According to DFT-r2SCAN, Sc6Ag5Au [Cmmm] has a D(EF) with spin-orbit interaction of 0.70 per eV per atom.

At the DFT-r2SCAN level, K2LiPaO4 [P2/m] shows an electron effective mass along [010] of 2.8 m_e, an effective mass of electrons at an angle of 8° to the normal of the ab plane of 6.0 m_e and an effective mass mn* for electrons 8° away from the a axis of 23 m_e.

At the DFT-r2SCAN level, La₂₁Fe₈Sn₇C₁₂ [#225] shows a minimum Fe–C interatomic distance of 1.91 angstrom, a minimum La–C interatomic distance of 2.63 angstrom and a minimum La–Sn interatomic distance of 3.40 angstrom.

According to DFT-r2SCAN, NaLiPbF₆ [#163] has a mean Bader basin volume V_Bader of Na of 8.4 Å^3, a mean Bader basin volume V_Bader of Li of 2.9 Å^3, a mean Bader basin volume V_Bader of Pb of 13.1 Å^3 and a mean Bader basin volume V_Bader of F of 16.1 Å^3.